Calculated properties

PBEsol on r2SCAN geometries predicts that cadmium impurity atoms dissolved in tungsten carbide (P-6m2) (rich limits set by the pure elements or spontaneous vacancies, ignoring other compounds) (remark: the same calculation in r2SCAN missed its lab check) has an equilibrium activation energy Q for diffusion via W vacancies in the W-rich limit, measured from its lowest-energy site of 9.99 eV and an equilibrium activation energy for diffusion by the W vacancy mechanism, relative to its most stable site (C-rich limit) of 9.50 eV.
r2SCAN + T-matrix gives interstitial Mo (Mo_i) in 4H-silicon carbide (P63mc) (4H polytype, neutral) (remark: not checked against measurements) a minimum resonant phonon-scattering frequency, sharp or broad, from the phase shifts δ(ω) of 6.0 THz.
RPBE//rev-vdW-DF2 gives the reaction O3* → O2* + O* on Ru(0001) precovered with 1.9 (MeCp) per nm² (1.59 nm² cell) (remark: an adsorbed state may be short-lived; no saddle, as the path falls straight to the products; a reactant or product has no intact minimum) a maximum energy along the proposed path relative to the separately adsorbed products of 2.91 eV.
HSE06 gives a Hf substitutional on Y neighboring a F substitutional on O (HfY–FO) in cubic yttrium oxide (Ia-3) (charge -2, spin 1, on the Y site with 6 O at a mean 2.28 Å, about C1 symmetry, nucleus: Y with 6 O at 2.23 to 2.39 Å, 3.8 Å from the atom with the most spin) a Voronoi atomic spin population ρ of 0.140 electrons, a l = 0 projected spin population in the atom's PAW sphere of 0.006 electrons, a p-orbital spin population in the atom's PAW sphere of 0.022 electrons, a d-orbital spin population in the atom's PAW sphere of 0.065 electrons and a f-orbital spin population in the atom's PAW sphere of 0.004 electrons.
HSE06 ΔSCF on r2SCAN geometries predicts that interstitial H neighboring a vacant O site (H_i–Va_O) in tetragonal strontium titanate (charge +1, on the O site with 2 Ti at 1.96 Å and 4 Sr at 2.67 to 2.85 Å, atom: Ti with 5 O at 1.85 to 1.97 Å and 1 H at 2.04 Å, 2.0 Å from the defect) (remark: such values missed their lab check, which had only other elements; the H fills the vacancy) has a Ti 2p core-electron binding energy shift (ΔCEBE) relative to the pristine lattice of -0.24 eV.
r2SCAN-D4//ωB97X-D3(BJ) gives the gas-phase protolysis WO(CH3O)2F2 + CH3OH → WO(CH3O)3F + HF (remark: the same calculation in ωB97M-V missed its lab check on transition metals' reaction enthalpies) a 298 K reaction enthalpy of 21.8 kJ mol⁻¹.
DD-PBE0 on HSE06 geometries predicts that Ge on La's site next to Ge on La's site in hexagonal La2O3 (P-3m1) (charge +1, spin 1/2, about C1 symmetry, nucleus: Ge with 4 O at 1.75 to 1.79 Å, part of the defect, 3.76 Å from the atom with the most spin) (remark: this charge is never the stable one; the isotropic part lacks core polarization) has an isotropic component of the germanium-73 hyperfine tensor of -0.42 MHz and an anisotropic ⁷³Ge hyperfine coupling constant b (A∥ = a + 2b) of -0.15 MHz.
DD-r2SCAN predicts that interstitial Cu (Cu_i) in alpha-alumina (R-3c) (net spin 1 μB at charge 0 and 0 μB at charge -1, in a metastable form at charge -1) (remark: one charge is never the lowest (negative U); such values missed their lab check) has a Franck–Condon energy EFC in final charge state 0, from the ground-state geometry of initial charge state -1 of 1.80 eV and a Franck–Condon energy EFC in final charge state -1, from the ground-state geometry of initial charge state 0 of 1.52 eV.
rev-vdW-DF2 predicts that NH2 adsorbed on Pt(111), with a quarter layer of O in fcc hollows (2×2) (coverage 0.94 per nm², intact) (remark: not checked against measurements) has an Ead (negative values indicate attraction to the surface) of -2.35 eV.
rev-vdW-DF2 predicts that atomic nickel adsorbed as a layer on Al-terminated Ni2Al3(10-11) (1.21 nm² cell) (remark: not checked against measurements) has a mean formation energy per adsorbate under Ni-rich conditions (μ_Ni of the bulk solid) at 0.8 nm⁻² of -0.06 eV, a mean formation energy per adsorbate under Ni-rich conditions (μ_Ni of the bulk solid) at 4.1 nm⁻² of -0.19 eV, a mean formation energy per adsorbate under Ni-rich conditions (μ_Ni of the bulk solid) at 6.6 nm⁻² of -0.16 eV, a mean formation energy per adsorbate under Ni-rich conditions (μ_Ni of the bulk solid) at 8.3 nm⁻² of -0.16 eV, a mean formation energy per adsorbate under Ni-rich conditions (μ_Ni of the bulk solid) at 10.8 nm⁻² of -0.15 eV and a mean formation energy per adsorbate under Ni-rich conditions (μ_Ni of the bulk solid) at 12.4 nm⁻² of -0.15 eV.
HSE06 gives a N substitutional on O neighboring an Al substitutional on Hf (NO–AlHf) in ferroelectric orthorhombic hafnium oxide (charge +1, spin 1/2, on the O site with 3 Hf at a mean 2.10 Å, about C1 symmetry, nucleus: O with 1 Al at 1.93 Å and 2 Hf at 2.05 to 2.12 Å, 2.67 Å from the atom with the most spin) (remark: the electron may be partly the host's own) a p-orbital spin population in the atom's PAW sphere of 0.013 electrons.
r2SCAN + harmonic transition-state theory predicts that V_O near the a-La2O3/a-SiO2 interface (1.2 Å into the amorphous SiO2 from interface 1, total charge 0, reaction: Si-Si + H2O → Si-OH + H-Si) (remark: one path at one site in one model; a route with other bond changes is lower; only H's modes are counted; no tunnelling; not checked against measurements) has a deuterium kinetic isotope effect (kH/kD) for the backward reaction at 125 °C of 2.2 and a deuterium kinetic isotope effect (kH/kD) for the backward reaction at 400 °C of 1.7.
r2SCAN molecular dynamics predicts that a lattice S atom given an initial recoil energy in molybdenum disulfide (2H polytype, bonded to 3 Mo, 150-atom cell at 0 K, at r2SCAN+rVV10's lattice, kicked along [-1 0.24 0.76 0.03], 38° from pointing at a bonded neighbour, on a line that passes 0.9 Å from the S atom 3.0 Å ahead, one trajectory after a recoil of 18.8 eV) has a time of maximum E_pot of 67.2 fs, a displacement of the primary knock-on atom from its lattice site at maximum potential energy of 3.62 Å, a d_min(Mo–Mo) reached in the cell of 2.72 Å, a d_min(Mo–S) reached in the cell of 1.78 Å and a d_min(S–S) reached in the cell of 1.64 Å.
LAK on r2SCAN geometries predicts that a Ga atom (bonded to 4 O and 1 H; to 4 O without the defect; 2.01 Å from the defect) at an O vacancy holding one H (charge -1; as H on metal; the missing O was bonded to 3 Ga; nearest metals Ga at 1.5 Å, Ga at 1.7 Å, Ga at 2.0 Å, Ga at 3.1 Å and Ga at 3.3 Å) in non-crystalline Ga2O3 (remark: such values missed their lab check; a learned potential made the glass; metals trap two of the electrons) has a ⁷¹Ga NMR quadrupolar coupling parameter C_Q of 26.6 MHz.
ωB97X-D3(BJ) predicts that the post-reaction complex of the ligand exchange SnCl4 + Ga(CH3)3 → Sn(CH3)Cl3 + Ga(CH3)2Cl in the gas phase (singlet) has a scissile Sn–Cl bond distance of 2.86 Å, a Mayer bond order (MBO) of the Sn–Cl bond cleaved during the reaction of 0.33, a scissile Ga–C bond distance of 4.36 Å, a Mayer bond order (MBO) of the Ga–C bond cleaved during the reaction of 0.00, a Sn-C bond distance (bond that forms during the reaction) of 2.10 Å and a Sn–C Mayer BO (bond made in the reaction) of 1.09.
r2SCAN-D4//ωB97X-D3(BJ) gives the homogeneous gas reaction RhCl3 + GeH3 → RhCl2 + GeH3Cl (abstraction route) (remark: the same calculation in ωB97M-V missed its lab check on transition metals' reaction enthalpies; a ground state's spin is unsure) a 298 K reaction enthalpy of -178.6 kJ mol⁻¹.
r2SCAN predicts that an O atom (bonded to 2 Ga and 1 Zn; 2.53 Å from the defect) at an O vacancy holding one H (charge -1; as H on metal; the missing O was bonded to 1 Ga and 3 Zn; nearest metals Zn at 1.7 Å, Ga at 1.7 Å, Zn at 1.8 Å, Zn at 2.1 Å and Zn at 3.7 Å) in amorphous Ga-Zn oxide (Ga:Zn = 1:1) (remark: such values missed their lab check; a learned potential made the glass; it may ionize in a larger cell; metals trap two of the electrons) has an oxygen-17 quadrupolar coupling C_Q of 4.81 MHz and an EFG asymmetry parameter η of 0.27.
r2SCAN on HSE06 geometries predicts that interstitial Mn (Mn_i) in zinc-blende SiGe (an ordered alloy, charge +1, spin 2, about C3v symmetry, nucleus: Si with 4 Ge at 2.39 to 2.46 Å and 1 Mn at 2.52 Å, 2.52 Å from the atom with the most spin, mean of 3 alike) has a Voronoi atomic spin population ρ of 0.040 electrons.
binary-encounter-Bethe (BEB) theory on G0W0 levels//ωB97X-D3(BJ) predicts that gaseous Ta(NH2) (name: amidotantalum) (remark: not checked against measurements) has a σ_max (total electron-impact ionization) of 10.5 Å² and an electron energy at the peak of the ionisation cross section of 54 eV.
r2SCAN+rVV10 gives the band of the Si-H stretch of SiH bonded to Si (one mode per cell) at the reacting site after the step SiH2Cl* → SiH* + HCl(g) (at two bonded surface atoms (Si-SiH2Cl and Si-H)) on H/Si(110) (H-capped everywhere but the reacting site) (1.3 nm² cell) (remark: not checked against measurements; the product may have lower forms) an IR intensity per cell with the field normal to the surface of 8.4 km/mol.
LC-ωPBE-D3(BJ)/SMD//B3LYP-D4 predicts that hydrolysis of the Si–N bond in the silicon nitride cluster model SiF3-N(SiH3)2 by water in aqueous solution (2 further explicit waters, in pure water, associative path) (remark: this method missed its lab check) has a ΔG(separated reactants → reactant complex) at 25 °C of 31.6 kJ mol⁻¹, a ΔG‡(TS1) vs. separated reactants (Si–O formation, 25 °C) of 34.5 kJ mol⁻¹, a Gibbs energy change from the separated reactants to the first intermediate (adduct) at 25 °C of 6.3 kJ mol⁻¹, a ΔG of TS2 vs. separated reactants (Si–O formation, 25 °C) of 43.3 kJ mol⁻¹, a relative Gibbs energy of the adduct INT2 (25 °C, separated reactants as zero) of 29.1 kJ mol⁻¹ and a Gibbs free energy of TS3 (Si-O bond cleavage and H transfer) relative to the separated reactants at 25 °C of 44.6 kJ mol⁻¹.
binary-encounter-Bethe (BEB) theory on G0W0 levels//ωB97X-D3(BJ) gives gaseous PtF4 (name: platinum tetrafluoride) (remark: not checked against measurements) a σ_max (total electron-impact ionization) of 9.78 Å² and an electron energy at the peak of the ionisation cross section of 110 eV.
rev-vdW-DF2 on r2SCAN+rVV10 geometries gives the reaction Si-O + HCl → Si-Cl + H-O of one molecule with one Si-O bond in normal-density amorphous SiO2 generated by bond switching (mean over 3 typical bonds) (remark: the same calculation in r2SCAN+rVV10 missed its lab check on reaction energies; the glass is a bond-switching model; at some sites the attacked bond doesn't fully break) an E(product) − E(empty glass) − E(free molecule) of 1.18 eV.
ωB97X-D3(BJ) predicts that gaseous BMe2(hfac)⁺ (doublet, cation of: (hexafluoroacetylacetonato)dimethylborane) has a net atomic charge of boron in the Hirshfeld scheme of 0.22 e, a lowest sum of Hirshfeld atomic charges over one CH3 ligand of 0.15 e, a most positive methyl ligand charge (Hirshfeld) of 0.19 e, a Hirshfeld charge on the hexafluoroacetylacetonato ligand of 0.43 e, a B Hirshfeld spin population of 0.17 and a min. Hirshfeld spin pop., single CH3 ligand of 0.29.